Computed values

Q: What does DFT (r2SCAN) give for Nb14MoGa in P4/mmm?
A: The electrons per atom (filled shells, Nb 4d) is 4.2, the band centre from the Fermi level (filled shells, Nb 4d) is -1.78 eV, the electrons per atom (filled shells, Mo 4d) is 5.2, the band centre from the Fermi level (filled shells, Mo 4d) is -2.01 eV, the electrons per atom (filled shells, Ga 4s) is 1.1 and the band centre from the Fermi level (filled shells, Ga 4s) is -7.12 eV.

Q: What does r²SCAN+U shifted to the HSE06 gap give for Rb2LaCeO4 in P2/m?
A: The refractive index at long wavelengths is 1.85, the electronic permittivity is 3.40, the refractive index at 589 nm is 1.89, the birefringence at long wavelengths is 0.076, the birefringence at 589 nm is 0.078 and the onset of direct absorption at 1 per μm is 2.88 eV.

Q: What does DFT (r2SCAN) give for HfNb4Mo5 in P4/mmm?
A: The elastic constant (C11) is 346 GPa, the elastic constant (C12) is 146 GPa, the elastic constant (C13) is 138 GPa, the elastic constant (C33) is 341 GPa, the elastic constant (C44) is 43.1 GPa and the elastic constant (C66) is 42.7 GPa.

Task: estimate the DFT (r2SCAN) result for La2PdPt3Al4 in P-4m2.
Answer: states at the Fermi level per eV per atom of its element (La 5d) 1.03, states at the Fermi level per eV per atom of its element (La 4f) 0.11, states at the Fermi level per eV per atom of its element (Pd 4d) 0.28, states at the Fermi level per eV per atom of its element (Pt 5d) 0.29 and states at the Fermi level per eV per atom of its element (Al 3p) 0.70

Q: What does DFT (r2SCAN) give for Sc7Rh2Te2 in Imm2?
A: The interband ε2 (0.5 eV) is 51, the interband ε2 (0.75 eV) is 40, the interband ε2 (1 eV) is 33, the interband ε2 (1.25 eV) is 25, the interband ε2 (1.5 eV) is 17 and the interband ε2 (2 eV) is 12.

Q: What does DFT (r2SCAN) give for Mg3Ni2Sn in Fd-3m?
A: The unscreened plasma energy of free electrons is 4.12 eV, the lowest plasmon is 14.52 eV, the plasmonic quality −ε1/ε2 at 633 nm is 0.52, the sunlight absorbed by an opaque piece is 35 %, the daylight through a 10 nm film is 22 % and the mean interband ε2 from 800 to 2500 nm is 38.

Task: estimate the r²SCAN with spin–orbit coupling result for Fe5Se4 in I4/m.
Answer: orbital moments (spins along c, Se) 0.000 μB and orbital moments (spins along a, Se) -0.004 μB

Q: What does DFT (r2SCAN) give for CaZnOS in Cmc21?
A: The electron mass (along a) is 0.28 m_e, the electron mass (along b) is 0.30 m_e and the electron mass (along c) is 0.40 m_e.

Q: What does r²SCAN+rVV10 give for UH2Br2 in C2/m?
A: The nearest neighbours (U–H) is 2.19 Å and the nearest neighbours (H–Br) is 2.59 Å.

Task: estimate the DFT (r2SCAN) result for Sc3Pd5In in P63/mcm.
Answer: mean Bader basin volume (Sc) 10.4 Å³, mean Bader basin volume (Pd) 21.2 Å³ and mean Bader basin volume (In) 18.9 Å³

Q: What does DFT (r2SCAN) give for YMgRh4Al2 in P4/mmm?
A: The mean Bader charge (Y) is 1.60 e, the mean Bader charge (Mg) is 1.60 e, the mean Bader charge (Rh) is -1.58 e and the mean Bader charge (Al) is 1.57 e.

Task: estimate the DFT (r2SCAN) result for ordered GeTe0.5Se0.5 in R-3m.
Answer: electrons per atom (filled shells, Ge 4s) 1.9, band centre from the valence band top (filled shells, Ge 4s) -7.70 eV, electrons per atom (filled shells, Ge 4p) 2.0, electrons per atom (filled shells, Te 5s) 1.7, band centre from the valence band top (filled shells, Te 5s) -11.74 eV and electrons per atom (filled shells, Te 5p) 4.1

Task: estimate the DFT (r2SCAN) result for Ca2Ru2CAs2 in C2/m.
Answer: resistivity times mean free path along worst axis 45.8 ×10⁻¹⁶ Ω m²

Task: estimate the DFT (r2SCAN) result for K3NdSi2O7 in P63/mcm.
Answer: electrons per atom (filled shells, O 2p) 5.1 and band centre from the valence band top (filled shells, O 2p) -2.02 eV

Task: estimate the DFT (r2SCAN) result for Y2Ni2Sb in P4/mbm.
Answer: plasma frequency 3.17 eV, rms Fermi velocity 3.51 ×10⁵ m/s, resistivity times mean free path 18.5 ×10⁻¹⁶ Ω m², lowest plasma frequency 2.59 eV, highest plasma frequency 4.10 eV and resistivity times mean free path along best axis 12.6 ×10⁻¹⁶ Ω m²

Task: estimate the r²SCAN+U+rVV10 result for Na2TlVCl6 in P1.
Answer: effective density of valence states at 300 K 9.6e+19 per cm³, distance to the next valence band of its spin 0.10 eV and distance to the valence top of the other spin 0.47 eV